Formula & Symmetry & System & Theory & Remark & Surface energy [J m⁻²] & experiment \\
\hline
rock-salt TiC & Fm-3m & (001) face, 10.8 Å film & DFT-PBE & - & 1.64 & TiC (Fm-3m): mean surface energy 1.19 J/m² (polycrystal) \\
CsCl-type RuTi & - & (110) face, 10.9 Å film & DFT (r2SCAN) & doubtful: it includes the strain energy of another functional's geometry & 2.79 & - \\
RuCu & R-3m & (10-10) face, 4.5 Å film & DFT-PBEsol & - & 2.46 & - \\
GeSi2N4 & P21/m & (010) face, 4.5 Å film & PET-OMAD-S (machine-learned potential) & - & 2.66 & - \\
pseudobrookite MgTi2O5 & - & (001) face, 5.0 Å film & DFT-PBE & doubtful: it includes the strain energy of another functional's geometry & 1.13 & - \\
HfTiN & Cmmm & (010) face, 3.7 Å film & DFT (r2SCAN) & - & 2.71 & - \\
CuPt-ordered In2PAs & - & (11-20) face, 6.3 Å film & PET-MAD-S 1.6 (machine-learned potential) & - & 0.69 & - \\
alpha-LiGaO2 & - & (11-20) face, 8.7 Å film & SevenNet-0 (machine-learned potential) & - & 1.35 & - \\